First-principles data

Task: estimate the r2SCAN+D3(BJ) result for Al$_{B}$ (6-fold site) in IrB$_3$ (space group No. 194) (1 in every 54 substituted).
Answer: density of states within about 0.4 eV of the Fermi level 0.384 states/eV per atom

Task: estimate the r2SCAN+SOC result for Si substituting for Al in Ta2NiAl3 (space group R-3m) (1 in 12).
Answer: density of states within about 0.4 eV of the Fermi level 0.457 states/eV per atom

Task: estimate the r2SCAN meta-GGA result for a neutral Cu vacancy in Ag7Cu (space group I4/mmm) (32-atom cell).
Answer: density of states within about 0.4 eV of the Fermi level 0.266 states/eV per atom

Task: estimate the r2SCAN+D3(BJ)-ATM result for neutral C$_{i}$ in Hf$_8$Ga$_2$C$_3$N$_3$ (space group No. 164) (calculated in a cell of 48 atoms).
Answer: density of states within about 0.4 eV of the Fermi level 0.273 states/eV per atom